Calculated properties

We ran r²SCAN+rVV10 with HSE06 band edges on the 2D heterostructure MoₓW₁₋ₓTe₂ (x = 0.5)/MoSeTe and found that its ΔEc (Mo₀.₅W₀.₅Te₂ relative to MoSeTe) is -0.206 eV.